r2SCAN predicts that GaNbFe₂ in P4/mmm has a Fe–Ga nearest-neighbor distance of 2.61 Å and a Fe–Nb nearest-neighbor distance of 2.61 Å.
r2SCAN predicts that GdSmO₂Cl₂ in P4mm has a Gd–O nearest-neighbor distance of 2.28 Å, a Sm–O nearest-neighbor distance of 2.30 Å and a Sm–Cl nearest-neighbor distance of 3.08 Å.
r2SCAN+U predicts that Fe₂Cu₂Ge₄O₁₃ in P2₁/m has a Ge–O nearest-neighbor distance of 1.71 Å, a Cu–O nearest-neighbor distance of 1.93 Å and a Fe–O nearest-neighbor distance of 1.97 Å.
r2SCAN predicts that CuCrHfS4 in Cm has a Cu–S nearest-neighbor distance of 2.20 Å, a Cr–S nearest-neighbor distance of 2.41 Å and a Hf–S nearest-neighbor distance of 2.50 Å.
r2SCAN+rVV10 predicts that Ba2PdAuP2 in P-6m2 has an Au–P nearest-neighbor distance of 2.48 Å, a Pd–P nearest-neighbor distance of 2.48 Å and a Ba–Pd nearest-neighbor distance of 3.34 Å.
r2SCAN gives ZnPt₉Co₂ in P4/mmm a Co–Pt nearest-neighbor distance of 2.72 Å, a dNN(Pt–Pt) of 2.73 Å and a Pt–Zn nearest-neighbor distance of 2.74 Å.
r2SCAN predicts that In₂ZnBa₅ in Pbam has a Ba–Zn nearest-neighbor distance of 3.27 Å and a Ba–In nearest-neighbor distance of 3.63 Å.
r2SCAN predicts that TaLa₂S₆ in P2₁/c has a Ta–S nearest-neighbor distance of 2.42 Å and a La–S nearest-neighbor distance of 2.91 Å.
r2SCAN+U predicts that VNpSrO₆ in P312 has a V–O nearest-neighbor distance of 1.94 Å, a Np–O nearest-neighbor distance of 2.06 Å and a Sr–O nearest-neighbor distance of 2.54 Å.
r2SCAN predicts that AlCu₂Sr₂ in C2/c has a Cu–Al nearest-neighbor distance of 2.50 Å and a Sr–Cu nearest-neighbor distance of 3.22 Å.
r2SCAN predicts that Zn₃Mg₂Ba in Cmcm has a dNN(Zn–Zn) of 2.51 Å, a Mg–Zn nearest-neighbor distance of 2.76 Å and a Ba–Zn nearest-neighbor distance of 3.56 Å.
r2SCAN+rVV10 gives C₆H₉Cl₃N₂O₅Sn in P1̄ a H–O nearest-neighbor distance of 1.01 Å, a N–H nearest-neighbor distance of 1.01 Å, a H–C nearest-neighbor distance of 1.07 Å, a C–O nearest-neighbor distance of 1.23 Å, a N–C nearest-neighbor distance of 1.34 Å and a Sn–O nearest-neighbor distance of 2.12 Å.
r2SCAN predicts that GaZnCoMn in I4̄2m has a Co–Zn nearest-neighbor distance of 2.51 Å, a Co–Ga nearest-neighbor distance of 2.52 Å and a Mn–Ga nearest-neighbor distance of 2.52 Å.
r2SCAN gives TlKCs₂F₆ in Fm3̄m a Tl–F nearest-neighbor distance of 2.17 Å, a K–F nearest-neighbor distance of 2.53 Å and a Cs–F nearest-neighbor distance of 3.33 Å.
r2SCAN+rVV10 gives C₈H₁₄Br₂N₂O₂ in P2₁/c a H–N nearest-neighbor distance of 1.02 Å, a C–H nearest-neighbor distance of 1.09 Å, a C–O nearest-neighbor distance of 1.24 Å and a C–Br nearest-neighbor distance of 1.96 Å.
r2SCAN predicts that Ir₅NbTi₄ in P4/mmm has a Ti–Ir nearest-neighbor distance of 2.63 Å and a Nb–Ir nearest-neighbor distance of 2.86 Å.
r2SCAN predicts that Pt₃IrSc₂Ge₄ in P4̄m2 has a Pt–Ge nearest-neighbor distance of 2.38 Å, an Ir–Ge nearest-neighbor distance of 2.49 Å and a Sc–Ge nearest-neighbor distance of 2.98 Å.
r2SCAN gives Ga₅Pd₂Y₄ in P2/m a Pd–Ga nearest-neighbor distance of 2.68 Å, a dNN(Ga–Ga) of 2.71 Å and an Y–Pd nearest-neighbor distance of 2.85 Å.
r2SCAN gives Yb₃OSF₅ in Pm an Yb–O nearest-neighbor distance of 2.21 Å, an Yb–F nearest-neighbor distance of 2.23 Å and an Yb–S nearest-neighbor distance of 2.82 Å.
r2SCAN+U gives V₂K₃Br₂F₅ in I4/mmm a V–F nearest-neighbor distance of 2.05 Å, a V–Br nearest-neighbor distance of 2.66 Å and a K–F nearest-neighbor distance of 2.89 Å.
r2SCAN gives HfRbCsF₆ in P3̄1c a Hf–F nearest-neighbor distance of 2.01 Å, a Rb–F nearest-neighbor distance of 2.81 Å and a Cs–F nearest-neighbor distance of 3.01 Å.
r2SCAN+U gives Mn₂CuO₅ in Cc a Mn–O nearest-neighbor distance of 1.81 Å and a Cu–O nearest-neighbor distance of 1.89 Å.
r2SCAN predicts that Al₃AcCaO₇ in Cmm2 has an Al–O nearest-neighbor distance of 1.73 Å, a Ca–O nearest-neighbor distance of 2.42 Å and an Ac–O nearest-neighbor distance of 2.51 Å.
r2SCAN gives FeHf₂P₂ in P6₃/mmc a Fe–P nearest-neighbor distance of 2.24 Å and a Hf–P nearest-neighbor distance of 2.63 Å.